According to r2SCAN+rVV10, the (10-10) surface plane of TlInS in P31m, trigonal (remark: on (10−10), next to In) has an energy barrier for dissociative chemisorption of CO2(g) with the chosen functional of 1.528 eV, an energy barrier for CO2 dissociation from the molecularly adsorbed state with the chosen functional of 1.83 eV and a CO2 dissociation TS energy (functional used in this trial) of 1.53 eV.